At the PBEsol ΔSCF on r2SCAN+rVV10 geometries level, pristine α-Al$_{2}$O$_{3}$(0001) (remark: its calibration, in a metal, may not carry over) shows an Al 2p3/2 core-level binding energy of an interior atom about 3 Å below the surface (relative to vacuum, calibrated against one experimental peak) of 78.47 eV.